Calculated properties

crystal & space group & theory & remark & highest-frequency Γ mode without LO–TO splitting [cm-1] \\
\hline
rhombohedral LaPdCuCd & #160 & HSE06 & without LO-TO splitting & 162 \\
rhombohedral Ti$_2$Co$_3$Al & #166 & BEEF-vdW & without LO-TO splitting & 506 \\